| Crystal | Case | Theory | r(Rh–F) of the scissile bond [Å] | Mayer bond order of the Rh–F bond broken in the reaction | r(B–Cl) of the scissile bond [Å] | Mayer bond order of the B–Cl bond broken in the reaction | Rhodium–chlorine distance for the bond that the reaction forms [Å] | MBO(Rh–Cl) for the bond formed during the reaction |
|---|---|---|---|---|---|---|---|---|
| complex of RhClF5 with BCl2F formed when RhF6 and BCl3 exchange ligands in the gas phase | spin multiplicity 4 | ωB97X-D3(BJ) | 3.51 | 0.00 | 3.30 | 0.00 | 2.31 | 0.80 |